Computed values

| formula | system | functional | bond length d(F-C) [Å] | interatomic distance of the F-Zr bond (adsorbate to substrate) [Å] | vertical distance above the highest heavy atom of the adsorbate-free surface [Å] |
|---|---|---|---|---|---|
| bare m-ZrO2(-111) surface | F atom (bonded to C, and to Zr of the surface; one of 2 alike) of intact adsorbed octafluorocyclobutane, adsorbed at an areal density of 0.75/nm² | r2SCAN+rVV10 | 1.35 | 2.68 | 1.6 |